Simulation summary

Calculations on orthorhombic AgTeS2 (space group #31) (under 4 GPa) with TASK yield a density of states within about 0.2 eV of the Fermi level of 0.200 states/eV per atom.
With r²SCAN, we obtain for Ge3Si4C3 (space group Cm) (at 12 GPa) (remark: doubtful: the k-mesh, or the interpolation on it, may be too coarse) a density of states within about 0.2 eV of the Fermi level of 0.118 states/eV per atom.
Calculations on tetragonal Mn2PtPdNi2 (space group #123) (under 4 GPa) with LDA yield a density of states within about 0.2 eV of the Fermi level of 1.383 states/eV per atom, a spin polarisation near the Fermi level of 14.44 %, a largest spin moment on one atom of 3.067 μB and an orbital moment of the most magnetic element of 0.015 μB.
With optB88-vdW, we obtain for orthorhombic LuFeGe2 (space group #63) a density of states within about 0.2 eV of the Fermi level of 0.812 states/eV per atom.
With TM, we obtain for hexagonal Mn4GaC2As (space group #187) (NM calculation) (remark: doubtful: the cell isn't fully relaxed) a density of states within about 0.2 eV of the Fermi level of 1.076 states/eV per atom.
With HSE06, we obtain for monoclinic V3Co2 (space group #15) a density of states within about 0.2 eV of the Fermi level of 0.659 states/eV per atom.
With LDA+SOC, we obtain for orthorhombic Al3S4 (space group #65) a density of states within about 0.2 eV of the Fermi level of 0.137 states/eV per atom.
Calculations on monoclinic Hf5Se3S (space group #8) with GGA-PBEsol yield a density of states within about 0.2 eV of the Fermi level of 0.457 states/eV per atom.